[DD-PBE0 on HSE06 geometries] Si, pair made of germanium at a substitutional site and interstitial nitrogen, charge 0, spin 1/2, about Cs symmetry, nucleus: Ge with 4 Si at 2.41 to 2.49 Å, part of the defect, 3.98 Å from the atom with the most spin: net spin within the atom's Voronoi cell = 0.002 electrons